Computed values

TbNiGe2 (Cmcm) was studied in r²SCAN, where its average formation energy E$_{f}$ for a vacancy set equals 1.34 eV.